First-principles data

HgZnNi2F8 (Cmmm) by r2SCAN+U → nearest neighbours (Ni–F) 1.98 Å, nearest neighbours (Zn–F) 2.01 Å, nearest neighbours (Hg–F) 2.24 Å